DFT results

Within r2SCAN, α-aluminum phosphate is found to have a volumetric mass density of 2.61 g/cc, a decomposition energy ΔEd (compound minus competing phases) of -80 meV per atom and a cohesion energy of 5.92 eV/atom. In experiments on it, the density is 2.616 g/cm³ (berlinite, X-ray cell).